Q: What does GGA-PBEsol give for WCu3 (space group Immm)?
A: The density of states within about 0.4 eV of the Fermi level is 0.613 states/eV per atom, the shear modulus (Hill average) is 46.24 GPa, the Young's modulus (Hill average) is 129.5 GPa, the Poisson's ratio (Hill average) is 0.400, the longitudinal speed of sound in a polycrystal is 4.719 km/s and the transverse speed of sound in a polycrystal is 1.923 km/s.

Task: estimate the r²SCAN result for CoNiSi (cobalt nickel silicide) (space group Pnma, no. 62) (under an applied pressure of 20 GPa).
Answer: longest distance from Co to its first shell of neighbours 2.596 Å and change in volume -6.997 %

Task: estimate the GGA-PBEsol result for InAlS3 (space group P63/mmc).
Answer: lowest optical phonon at the zone centre (negative if imaginary) -28.24 cm⁻¹

Task: estimate the r²SCAN result for an atomically thin sheet of TaMoS₂Se₂ (+2% uniaxial strain along the shortest lattice vector).
Answer: lattice constant a 3.409 Å, lattice constant b 5.767 Å, mean distance to the nearest neighbour 2.473 Å, height between the outermost atoms 3.191 Å, shortest distance from Mo to its first shell of neighbours 2.424 Å and longest distance from Mo to its first shell of neighbours 2.558 Å

Q: What does GGA-PBEsol give for Mg₄Zn₃CdSe₈ (magnesium zinc cadmium selenide) (space group C2, no. 5) (ε_[001] = +4.5%, uniaxial)?
A: The volume is 25 Å³/atom.

Task: estimate the WC result for InBPAs (space group R3m).
Answer: density of states within about 0.2 eV of the Fermi level 0.317 states/eV per atom and mean Fermi velocity 7.431 10⁵ m/s

Q: What does HSE give for CrV₃P₄ (chromium vanadium phosphide) (space group Pm, no. 6)?
A: The density of states within about 0.2 eV of the Fermi level is 0.359 states/eV per atom.

Q: What does GGA-PBEsol give for Rb₃CoH₆ (rubidium cobalt hydride) (space group Fm3̄m, no. 225) (remark: doubtful)?
A: The Poisson's ratio (Hill average) is 0.245, the longitudinal speed of sound in a polycrystal is 3.606 km/s, the transverse speed of sound in a polycrystal is 2.095 km/s and the elastic Debye temperature is 281.2 K.

Q: What does LDA give for In₂GaP₂As (space group I4mm, no. 107)?
A: The volume is 20 Å³/atom.

Task: estimate the HSE result for ordered In₀.₅Al₀.₅As (space group P3m1, no. 156) ((112̄0) plane strained biaxially by -1%).
Answer: lowest optical phonon at the zone centre (negative if imaginary) 56.52 cm⁻¹

Task: estimate the LDA result for SrCaCo₄As₄ (strontium calcium cobalt arsenide) (space group I422, no. 97).
Answer: density of states within about 0.2 eV of the Fermi level 0.444 states/eV per atom

Q: What does r²SCAN give for alpha-PbO2-type SnO₂ (space group Pbcn, no. 60) ((100) plane strained biaxially by -4.5%) (remark: doubtful: two programs disagree under PBEsol)?
A: The energy relative to the unstrained cell is 40.20 meV/atom.